Computed values

YZrNi4Al2 [P-6m2], on the lattice of ScZrNi4Al2
functional: PBEsol
room-temperature resistivity: 20.9 μΩ·cm

HfMoS3Te [P3m1]
functional: r2SCAN+rVV10
remark: without LO-TO splitting
maximum zone-center phonon frequency (no LO-TO splitting): 390 cm-1

tetragonal InNdOSe<sub>2</sub> [P4/nmm], under 4.5 GPa pressure
functional: PBEsol
magnetic moment: 0.57 μ_B/atom

cubic RhHf<sub>3</sub> [Fm-3m]
functional: PET-OMat-S (machine-learned potential)
bulk modulus: 123 GPa